Task: estimate the HSE06 on r2SCAN+rVV10 geometries result for a vacuum-separated Hf0.5Zr0.5O2 (111) slab containing 3 cation planes and constructed from the non-centrosymmetric orthorhombic structure (space group Pca2_1) (polar c axis, layer-by-layer Hf/Zr ordering, coverage of 4 H2O on each face with 1 H⁺ relocated from the positive to the negative face, both per 45 Å²) (remark: not checked against measurements; some molecules are loosely bound and turn easily; sensitive to the arrangement of H; the k-mesh can miss a band edge).
Answer: electron affinity from the bulk CBM at the positive polar surface 1.31 eV and bulk-based EA of the negatively polarized surface 0.40 eV

Task: estimate the r2SCAN+rVV10 result for Cu4/Rh(111) (lowest-lying isomer found, unreacted with the support) (remark: this method missed its lab check; the slab's magnetism may be an artefact).
Answer: island binding energy per atom with respect to well-separated adatoms (> 0 if bound) 0.34 eV, ΔE for detaching one adatom to infinite separation on the surface 0.50 eV, E_f/atom, referenced to the bulk metal 0.35 eV, binding energy per atom relative to free atoms (positive = bound) 3.79 eV and fragmentation energy into adsorbed clusters of 2 and 2 atoms 0.81 eV

Task: estimate the HSE06 on r2SCAN geometries result for an O atom (bonded to 1 Ga and 3 Zn; 3.58 Å from the defect) at an O vacancy (charge +2; the missing O was bonded to 1 In and 2 Zn; nearest metals In at 2.3 Å, Zn at 2.6 Å, Zn at 2.9 Å, Zn at 2.9 Å and Zn at 3.1 Å) in amorphous oxide with a metal composition of In:Ga:Zn = 1:3:6 (remark: such values missed their lab check; a learned potential made the glass).
Answer: ¹⁷O NMR quadrupolar coupling parameter C_Q -2.37 MHz

Task: estimate the HSE06-D3(BJ)//r2SCAN+rVV10 result for the etch step (*Si)SiH2Cl + HCl(g) → *SiH + SiH2Cl2(g) (HCl breaking the last Si-Si back bond) on Si(111):H (1 H per top Si) (supercell cross-section 1.15 nm²) (remark: not checked against measurements).
Answer: adsorption energy E_ads before reaction (negative = exothermic) -0.24 eV, E_rxn (non-interacting products minus non-interacting reactants) -0.41 eV, E(adsorbed products) − E(separated reactants) -0.73 eV and energy required to desorb the volatile reaction product 0.32 eV

Task: estimate the TASK on r2SCAN geometries result for the F-43m SiGe host with thallium incorporated at 3.12% of the germanium lattice positions (7.3×10²⁰ cm⁻³) (periodically doped ordered alloy, neutral impurities, r2SCAN cell parameters from before doping, excluding SOC) (remark: not checked against measurements).
Answer: doping-induced shift of the lowest VBM-derived level -0.858 eV, share of the valence-band-edge spectral weight in the lowest split level 11 %, energy shift upon doping of the second-lowest component of the split valence band maximum 0.209 eV and spectral weight of the second-lowest VBM-derived level 88 %

Q: What does ωB97M-V//ωB97X-D3(BJ) give for the gas-phase ion-pair formation e⁻ + ZnEt(OSiMe3) → ZnEt⁺ + OSiMe3⁻ + e⁻ (remark: not checked against measurements)?
A: The 0 K thermochemical threshold energy is 8.62 eV.

Task: estimate the PBEsol (partly with r2SCAN force constants) + T-matrix and Boltzmann transport result for an As-for-O substitution in sapphire (alumina) (defect charge +5, off-center As resembling an interstitial next to a vacancy, scattering by free carriers excluded, 1e20 defects per cm³, mean over crystal directions) (remark: the same calculation in r2SCAN missed its lab check on dopants that give free carriers; the defect's scattering is probably a little low; rough, as an atom is too loosely held to be harmonic).
Answer: phonon thermal conductivity at 300 K with defect-induced force-constant changes but no mass difference 21.4 W m⁻¹ K⁻¹

Q: What does r2SCAN meta-GGA give for an O atom (bonded to 2 In, 1 Ga and 1 Zn; 3.86 Å from the defect) (the lower in shift of 2 such) at interstitial H (charge +1; as a hydroxyl; nearest metals Ga at 2.3 Å, Ga at 2.4 Å, In at 2.6 Å, Ga at 3.0 Å and Ga at 3.0 Å) in amorphous InGaZnO4 generated with a cooling rate of 3 K/ps (remark: not checked against measurements; a learned potential made the glass; without the cell's charged background, about 0.2 eV higher per unit of positive charge; with the core hole its sign may differ)?
A: The initial-state O 1s binding energy relative to the average for oxygen in the defect-free film is 0.25 eV and the change in the atom's initial-state O 1s binding energy on introducing the defect is 0.07 eV.

Task: estimate the DD-RSH-CAM result for an Y-for-Be substitution in wurtzite beryllium oxide (remark: this method missed its lab check).
Answer: minimum stable charge state -5 e

Q: What does r2SCAN+rVV10 give for wurtzite-type Al0.67Sc0.33N with gallium substituted on 16.7% of the cation sites ((0001) growth plane, 0% biaxial strain, disorder represented by a single quasi-random Al24Sc16Ga8N48 supercell)?
A: The average Bader charge of Al is 2.49 e, the average Bader charge of Sc is 1.88 e, the average Bader charge of Ga is 1.64 e and the average Bader charge of N is -2.15 e.

Q: What does DFT (PBEsol) give for O at the Cu(111)/TaN(0001) coincidence interface with Ta-terminated WC-type TaN (1 solute per 0.66 nm², 4:3 surface unit cell match, twist angle 30°, TaN strain -0.6% and -0.6%) (remark: the same calculation in r2SCAN missed its lab check; an idealized interface, with no sites tried inside the TaN; the conductor would break within itself first)?
A: The Rice-Wang change in work of separation per solute atom, solute on the Cu fracture surface (negative if embrittling) is 0.72 eV.

Task: estimate the rev-vdW-DF2//PBE0-D3(BJ) result for the gas-phase reaction CH3C(CH2)NC(CH3)NC(CH3)CH3 → CH3C(CH3)NC(CH3)NH + CH2CCH2 (remark: not checked against measurements).
Answer: reaction enthalpy at 298 K 137.5 kJ/mol

Task: estimate the r2SCAN+rVV10 result for a bilayer of α-In2Se3-type Ga2S3 (fourfold side down) on α-In2Se3-type Ga2S3 (fourfold side up) sliding from AcBbA BcCaB to AcBbA CaAbC stacking (stacking sequence read from the bottom up, capital letters denote anions) (remark: not checked against measurements).
Answer: monolayer (1L) 2D stiffness C12 47.9 N/m

Q: What does PBE0-D3(BJ) give for the gas-phase reaction IrCl(CO)2 → Ir(CO)2 + Cl?
A: The d(Ir-Cl) to the leaving ligand in the reactant is 2.210 Å, the summed Wiberg-Mayer bond order to the departing ligand is 0.61, the relaxed force constant of the dissociating bond is 282 N/m, the atoms-in-molecules (AIM) charge on the leaving ligand in the reactant is -0.49 e and the electronic dissociation energy with fragments kept at their geometries in the reactant is 511 kJ/mol.

Q: What does PBEsol ΔSCF on r2SCAN geometries give for a F-for-O substitution adjacent to a F-for-O substitution in sinoite (disilicon dinitride oxide) (charge 0, atom: Si with 1 F at 1.75 Å, 3 N at 1.78 to 1.99 Å and 1 Si at 2.45 Å, 1.2 Å from the defect) (remark: such values missed their lab check; the frozen core may make Si's shifts 10 to 20% too large)?
A: The ΔBE(Si 2p) vs. defect-free bulk is -0.48 eV.

Q: What does DFT-LDA give for ZrO2, polar orthorhombic phase (Pca21) (+3% biaxial strain in the (111) plane of the film) (remark: not checked against measurements)?
A: The tr(ε^S)/3 (static, relative) is 29.4, the out-of-plane static relative permittivity of the film, strain-clamped is 28.6, the ε∞ (mean) is 5.48, the ε11^S (static, a = long axis) is 22.9, the strain-clamped static dielectric constant εbb is 31.7 and the εc at fixed strain (static, polar axis) is 33.6.

Task: estimate the harmonic transition-state theory on optB88-vdW//rev-vdW-DF2 result for the Sc(CH3)I2* + H* → ScI2* + CH4* step on the (111) surface of Al3Sc with mixed Al/Sc termination (remark: the same calculation in rev-vdW-DF2 missed its lab check on barriers; the saddle is only one stage's, and another may be higher; DFT didn't follow the whole path).
Answer: log10 of the forward rate coefficient in s⁻¹ per surface site at 200 °C, for unit coverages of the reactants 3.7, log10 of the forward rate coefficient in s⁻¹ per surface site at 300 °C, for unit coverages of the reactants 5.4, log10 of the forward rate coefficient in s⁻¹ per surface site at 400 °C, for unit coverages of the reactants 6.5 and log10 of the reverse rate constant in s⁻¹ at 300 °C, per site at unit coverages 6.2

Task: estimate the ωB97M-V/SMD//B3LYP-D4 result for the third transition state for Ga–As bond cleavage in Ga(OH)2(H2O)-AsH2 (GaAs cluster model) by H3PO4 in water (2 further explicit waters, etchant at 1 mol/L, a path on which the metal first binds the new group; at this point: Ga-As breaks).
Answer: Wiberg bond order (WBO) of the gallium–arsenic bond to the leaving group 0.23, intrinsic atomic orbital partial charge on the central gallium atom 1.31 e and IAO partial charge of the leaving arsenic atom 0.20 e

Task: estimate the DD-r2SCAN result for S on C's site in 4H-SiC (P63mc) (on the hexagonal site of C, net spin 0 μB at charge +2 and 1 μB at charge +1) (remark: such barriers missed their lab check, and real ones can be far lower).
Answer: hole capture barrier Eb (classical, CCD, initial charge state q = +1) 1.45 eV

Q: What does LAK on r2SCAN geometries give for an H that isn't a hydroxyl's at an O vacancy holding one H (charge 0; with one electron trapped on metals) in amorphous oxide with a metal composition of In:Ga:Zn = 1:4:1 (remark: not checked against measurements; a learned potential made the glass; such forms are almost never the stable ones; some sites may ionize in a larger cell; some sites aren't minima in HSE06)?
A: The mean ¹H Fermi contact hyperfine coupling across 8 sites is 62 MHz, the min a_iso(¹H) over 8 sites is 1 MHz, the isotropic ¹H HFCC (max. of 8 sites) is 280 MHz and the standard deviation (1σ) of the ¹H isotropic hyperfine coupling constant over 8 sites is 97 MHz.

Task: estimate the CCSD(T)//ωB97X-D3(BJ) result for gaseous GaCl(PH3) (name: chloro(phosphine)gallium) (remark: not checked against measurements).
Answer: first vertical ionization energy 9.24 eV, IP_ad 8.36 eV, VEA 0.07 eV, electron affinity E(optimized neutral) − E(optimized anion) 0.18 eV and first VDE of the corresponding monoanion 0.35 eV

Task: estimate the HSE06+rVV10 on r2SCAN+rVV10 geometries result for single Mo atom on freestanding monolayer 1H-WSe2 with an O_Se substitutional defect in the upper face (remark: the same calculation in r2SCAN+rVV10 missed its lab check).
Answer: saddle-point energy for passing through, measured from the free-atom limit 0.17 eV and transition-state energy of through-layer migration, adatom on the pristine layer as reference 0.92 eV

Q: What does r2SCAN-D4//ωB97X-D3(BJ) give for gaseous Sb(SiMe3)3 (name: tris(trimethylsilyl)antimony) (remark: not checked against measurements)?
A: The first vertical ionization energy is 7.33 eV and the IP_ad is 6.58 eV.

Task: estimate the ωB97M-V with measured sublimation enthalpies and rev-vdW-DF2's formation energy of the solid result for the reaction 3 Ir(EtCp)(cod)(g) + 10 SiH3Cl(g) → Ir3Si5(s) + 3 cyclo[C(CHCH3)CHCHCHCH](g) + 3 CHCCCH(g) + 5 SiCl2(g) + 6 C2H2(g) + 51/2 H2(g) (cod: 1,5-cyclooctadiene) (remark: this method missed its lab check).
Answer: enthalpy of reaction at 298 K 32.18 eV